Simulation summary

We ran rev-vdW-DF2 on SiN(C(CH3)(NCH3))(CH3)/Ru(10-15) and found that its smallest bond length between N of the adsorbate and Ru of the surface is 2.08 angstrom, its smallest bond length between Si of the adsorbate and Ru of the surface is 2.40 angstrom, its maximum C–N bond distance in the adsorbate is 1.47 angstrom, its r(C–C) within the adsorbate is 1.50 angstrom and its adsorbate N–Si bond length is 1.80 angstrom.